HSE06 predicts that the (100) surface of SrTi2O5 (C2) (ending in O over TiO, from the bulk band edges) has an electron affinity of 3.45 eV.
HSE06 gives Mn₂TiS₆(0001) (P-3m1, No. 164) (S termination above Mn, S and S, from the bulk band edges) an electron affinity of 5.57 eV.
r2SCAN predicts that the (110) surface of FeSc2S4 (Fd-3m) (ending in half a plane of ScS2 over FeScS2, from the bulk band edges) has an electron affinity of 4.88 eV.
r2SCAN predicts that K₂Be(SeO₄)₂·2H₂O(011) (P2₁/c, No. 14) (OH termination above O, from the bulk band edges) has an electron affinity of 2.61 eV.